SiCO4 (Cmmm) was studied in MACE-MPA-0+D3(BJ) (machine-learned potential), where its lowest q = 0 optical phonon frequency ν_opt (minus sign if imaginary) equals -540.4 cm-1.

Within r2SCAN, LaGe3 (Pm-3m) is found to have a lowest q = 0 optical phonon frequency ν_opt (minus sign if imaginary) of -81.69 cm-1.